DFT results

Crystal & Space group & Theory & Remark & Calculated band gap [eV] \\
\hline
Hf1 O16 Pb4 Ti3 & P2/c & HSE06 & - & 2.3 \\
Be3 Cd1 Hg1 Se5 & P2$_1$ & r2SCAN+rVV10 & - & 2.1 \\
PrRuSi & P4/nmm & PBEsol & 4f levels left out & 0.0 \\
K4 O5 S1 & Cmc2$_1$ & HSE06 & - & 3.0 \\
spinel zinc gallate & - & G0W0 with spin-orbit coupling & - & 5.0 \\
Ba6 Bi6 Cl29 I1 & C2 & HSEsol & - & 3.0 \\
Hf2 O9 V2 & Cmce & HSE06 & - & 4.4 \\
Se2 Ta3 & I4/mmm & r2SCAN+rVV10 & - & 0.0 \\
YGa & Cmcm & r²SCAN & - & 0.0 \\
RbAlTiO4 & P-1 & r2SCAN+rVV10 & - & 3.9 \\
SrBS2 & C2/m & HSE06 & - & 1.7 \\
As4 Cd1 In2 Sn1 & I-42m & HSE06 & - & 0.3 \\